First-principles data

HLE17 gives an Ir(Ag) center in monoclinic Ag2CO3 [P2_1/m] (25% Ir-doped) (remark: doubtful: the moment doesn't fit the electron count, so bands are partly filled on this k-mesh) a net spin moment of the cell of 0.594 μB and a largest spin moment on one atom of 0.461 μB. WC gives the (10-10) surface of MgFe2 [P63/mmc] (8.3 Å film) a work function of 3.55 eV. r2SCAN+D3(BJ) predicts that hexagonal La2RhPtP2 [P-6m2] has a formation energy of -1.49 eV/atom. HSE06 hybrid DFT predicts that monoclinic Ag2HgSiOTe2Se [Cm] has a mean distance from Te to its 4 nearest neighbours of 2.727 Å and a mean distance from Se to its 4 nearest neighbours of 2.598 Å.